Simulation summary

formula  symmetry  system  functional  result
Te4V2Zn  #12  -  HSE06  E_form -0.63 eV atom⁻¹
Mo2VW3  #123  same cell size and shape as VNb2W3  r2SCAN  density of states within about 0.2 eV of the Fermi energy 0.460 states/eV per atom